With MS2, we obtain for a two-dimensional crystal of CrSiTe₃ a largest spin moment on one atom of 2.768 μB.